{"compound": "tetragonal As2 Ca1 Pd2(100)", "space_group": "I4/mmm", "system": "6.4-Å-thick slab", "method": "r2SCAN", "remark": "doubtful", "work function [eV]": 4.0}
{"compound": "tetragonal As4 Hf1 Mg2 Si1", "space_group": "I4̄", "method": "PBEsol", "formation energy [eV per atom]": -0.3}